DFT results

formula & space group & theory & rigidity modulus [GPa] & E [GPa] \\
\hline
AgCuSb2Se4 & C2/c & r2SCAN & 12 & 31 \\